Simulation summary

compound	space group	system	functional	density of states within about 0.4 eV of the Fermi level [states/eV per atom]
trigonal Cs2TcF6	P-3m1, trigonal	potassium-for-cesium substitution (KCs), 25% K	DFT (PBEsol)	0.931
tetragonal BaZnAlSi2	I-4m2, tetragonal	-	AM05	0.380